Computed values

According to RPBE//rev-vdW-DF2, dissociation of adsorbed Si2H6 into 2 adsorbed SiH3 on Mo(110) at a Si precoverage of 10.7 nm⁻² (1.12 nm² cell) has a reverse activation energy relative to the separately adsorbed products of 2.08 eV and a transition-state energy referenced to the vapor-phase reactant of 1.09 eV.